Simulation summary

Calculations on GaGeS2 in P-3m1, #164 with DD-RSH-CAM with spin-orbit coupling yield a theoretical VBM–CBM gap of 0.8 eV.
Calculations on Er6AuAl5O18 in P21, #4 (no spin) with r2SCAN0 (remark: 4f levels left out) yield a theoretical VBM–CBM gap of 4.0 eV.
With HSE06, we obtain for Sr3ONF in Imm2, #44 a theoretical VBM–CBM gap of 2.5 eV.
Calculations on Sr2GaTaO6 in I4/m with r2SCAN yield a theoretical VBM–CBM gap of 4.6 eV.
With HSE06, we obtain for ZnNiP2S6 in P21, #4 a theoretical VBM–CBM gap of 2.8 eV.
With HSE06, we obtain for MgInO(PO4) in P-1 a theoretical VBM–CBM gap of 5.2 eV.
Calculations on CuInTeS in I212121 with HSE06 yield a theoretical VBM–CBM gap of 0.8 eV.
With r2SCAN, we obtain for Y4Rh3 in I-43d, #220 a theoretical VBM–CBM gap of 0.0 eV.
Calculations on LiPrSi2O6 in C2/c, #15 with r2SCAN (remark: 4f levels left out) yield a theoretical VBM–CBM gap of 5.6 eV.
With HSE06, we obtain for MgSnP2 in Pna21, #33 a theoretical VBM–CBM gap of 2.2 eV.
Calculations on K12Zn5GeS12 in P1, #1 with HSE06 yield a theoretical VBM–CBM gap of 2.5 eV.
With r2SCANh, we obtain for Cu16In8Al7ReS32 in P-4, #81 a theoretical VBM–CBM gap of 1.3 eV.
With r2SCAN, we obtain for CaZnS2 in Pna21 a theoretical VBM–CBM gap of 3.2 eV.
Calculations on Zr5AgHg2 in I4/mcm, #140 with r2SCAN yield a theoretical VBM–CBM gap of 0.0 eV.
With r2SCAN, we obtain for NiPt2O6 in Pnnm (no spin) a theoretical VBM–CBM gap of 0.0 eV.
With HSEsol, we obtain for BiCu12Cd5InGe5Te24 in C2, #5 a theoretical VBM–CBM gap of 0.0 eV.
With G0W0 with spin-orbit coupling, we obtain for CaSn2O3 in Pnma a theoretical VBM–CBM gap of 2.7 eV.
Calculations on SrAl2C2 in P-3m1, #164 with HSEsol yield a theoretical VBM–CBM gap of 1.1 eV.
Calculations on CuAlI4 in I-4, #82 with HSE06 yield a theoretical VBM–CBM gap of 4.0 eV.
With r2SCAN+rVV10, we obtain for Lu3RhS6 in Fdd2 a theoretical VBM–CBM gap of 1.8 eV.
With HSE06, we obtain for Ge5Si67As6 in Cm a theoretical VBM–CBM gap of 0.5 eV.
Calculations on Cs4Sn2Te7 in C2 with r2SCAN+rVV10 yield a theoretical VBM–CBM gap of 1.3 eV.
With G0W0 with spin-orbit coupling, we obtain for AcBiO2Te in Cmcm, #63 a theoretical VBM–CBM gap of 1.8 eV.
Calculations on (CO2)(TeF6) in R-3, #148 with DD-r2SCANH with spin-orbit coupling yield a theoretical VBM–CBM gap of 9.2 eV.
With G0W0 with spin-orbit coupling, we obtain for Mg2GeO4 (magnesium orthogermanate) in Fd-3m, #227 a theoretical VBM–CBM gap of 6.6 eV. Experimentally, Mg2GeO4 (spinel, Fd-3m) has an optical gap of 5.1 eV (film, spectroscopic ellipsometry).
Calculations on Pt2Te3 in R-3m, #166 with rev-vdW-DF2 yield a theoretical VBM–CBM gap of 0.0 eV.
Calculations on hexagonal zirconium(II) oxide in P-62m, #189 with PBEsol yield a theoretical VBM–CBM gap of 0.0 eV.
Calculations on Sr16LaHf15O47F in P1, #1 with r2SCAN0 yield a theoretical VBM–CBM gap of 6.8 eV.
With r2SCAN+rVV10, we obtain for Be3ReO3N2H in Pm, #6 a theoretical VBM–CBM gap of 1.3 eV.
With DD-r2SCANH with spin-orbit coupling, we obtain for TlPF6 (thallous hexafluorophosphate) in R-3, #148 a theoretical VBM–CBM gap of 9.3 eV.
With HSE06+D3, we obtain for CuHgTeI in Pmma, #51 a theoretical VBM–CBM gap of 2.0 eV.
With r2SCANh, we obtain for Cu4Mg8Al3SiSe16 in P-42m, #111 a theoretical VBM–CBM gap of 1.2 eV.